First-principles data

[GGA-PBE] Zn₃InGaO₆ (R3m, rhombohedral), -1.5% uniaxial deformation along [0001]: calculated bandgap energy = 1.00 eV; vs experiment: Zn3InGaO6 (amorphous): optical gap 2.95 eV (298 K, nominal target composition, film Zn content differs, Tauc plot)
[GGA-PBE] CdHgZnTe3 (P3m1), -3.6% biaxial strain in the (0001) plane: atomic volume = 33.0 Å³ per atom
[GGA-PBEsol] AlGa3P4 (P-43m), +1.2% biaxial strain in the (001) plane: calculated bandgap energy = 1.30 eV
[GGA-PBEsol] Ba₂SnTiO₆ (Fm3̄m, cubic), -2% uniaxial deformation along [110]: calculated density = 6.743 g/cc, mean NN distance = 2.147 Å, shortest center-to-vertex distance in the Sn coordination polyhedron = 2.066 Å, maximum distance from Sn to its first-shell neighbors = 2.092 Å, mean strain normal to the load axis = 0.494 %
[LDA] AlScO3 (P3m1): electron effective mass = 0.45 mₑ
[WC] CoNi₃ (R3̄m, rhombohedral): near-Fermi-level density of states (DOS, window half-width ≈ 0.2 eV) = 1.214 states/eV per atom, Fermi velocity averaged over the Fermi surface = 2.968 10⁵ m/s, spin polarisation in the vicinity of the Fermi level = -72.74 %, maximum atom-resolved spin moment = 1.676 μB; vs experiment: CoNi3 (Fm-3m): ordered moment 1.9 μB (for Co, neutron diffraction)
[HSE] hexagonal tricobalt nitride: magnetization M = 1.00 Bohr magnetons per atom
[GGA-PBE] YSc₂InN₄ (I4/mmm, tetragonal): atomic volume = 12.9 Å³ per atom
[MACE-MPA-0 (machine-learned potential)] Ti₄CN₃ (C2/m, monoclinic), +0.75% equibiaxial strain in (001): strain energy Es = 2.018 meV/atom, mean in-plane stress σ∥ (positive = tensile) = 4.407 GPa
[RPBE] TiCo₂Al (P4/mmm, tetragonal), -4.5% uniaxial deformation along [001]: magnetization M = 0.24 Bohr magnetons per atom; vs experiment: unstrained TiCo2Al (L2_1, Fm-3m): saturation moment per atom 0.175 μB
[PET-OMat-S (machine-learned potential)] Ge₅C₃ (P4̄3m, cubic), +1% uniaxial deformation along [001]: strain energy Es = 0.874 meV/atom, longitudinal stress in uniaxial tension (+) or compression (−) = 1.835 GPa
[GGA-PBE] Fe₃Ni₂ (Immm, orthorhombic): near-Fermi-level density of states (DOS, window half-width ≈ 0.2 eV) = 0.860 states/eV per atom, spin polarisation in the vicinity of the Fermi level = -55.29 %, maximum atom-resolved spin moment = 2.639 μB; vs experiment: Fe0.6Ni0.4 (alloy, Fm-3m): ordered moment 2.44 μB (polycrystal, for Fe, 298 K, disordered, neutron scattering)